According to r²SCAN+rVV10, the reaction Si-O + CH3OH → Si-OCH3 + H-O of one molecule with one Si-O bond in amorphous SiO2 network (initial state with the molecule next to one representative site: d(Si–O) = 1.63 Å, ∠Si–O–Si = 126°, attacked Si neighbors 4 O, leaving O neighbors 2 Si) (remark: a learned potential made the glass) has a distance from the attacked Si to the leaving O of 1.64 Å, a distance from the attacked Si to the molecule's O of 2.67 Å, a distance from the molecule's O to the transferred H of 0.97 Å and a distance from the leaving O to the transferred H of 2.38 Å.

According to PBE0-D3(BJ)/SMD//B3LYP-D4 with no outer waters and a literature proton hydration energy, the aqueous equilibrium [Pd(OH)5(H2O)]⁻ ⇌ [Pd(OH)6]²⁻ + H⁺ (remark: the same calculation in ωB97M-V/SMD missed its lab check; the method's mean absolute error on like measurements is 4.1 log units) has a pKa at 25 °C of 11.1.

According to r²SCAN, Hf replacing Ir at the coherent twin interface with (111) twin plane in iridium (#225) (remark: this method missed its lab check; the reference site may not be converged) has a change in the fault energy per 1% of sites (estimated for a dilute random solution) of -10.4 mJ/m².

According to PBE0-D3(BJ)//ωB97X-D3(BJ), the gas-phase dissociative ionization e⁻ + InEt → In + C2H5⁺ + 2 e⁻ (remark: not checked against measurements) has a thermochemical threshold energy at 0 K of 10.02 eV.